Calculated properties

formula, symmetry, theory, result
orthorhombic WVSiGe₃, #38, LAK, DOS near E_F (about ±0.2 eV) 0.340 states/eV per atom
orthorhombic Y₂IrSi, #38, r2SCAN+SOC, DOS near E_F (about ±0.2 eV) 0.619 states/eV per atom; avg. Fermi velocity v_F 3.156 10⁵ m/s